Within DD-RSH-CAM, the Pd_In defect in InAl3As4 (P-43m) (atomically ordered alloy) is found to have a distance from the Pd atom to its nearest neighbour, As (charge +1) of 2.44 Å, a displacement of the Pd atom from the lattice site (charge +1) of 0.15 Å, a distance from the Pd atom to its nearest neighbour, As (charge -1) of 2.47 Å, a displacement of the Pd atom from the lattice site (charge -1) of 0.17 Å, a distance from the Pd atom to its nearest neighbour, As (charge -2) of 2.48 Å and a displacement of the Pd atom from the lattice site (charge -2) of 0.01 Å.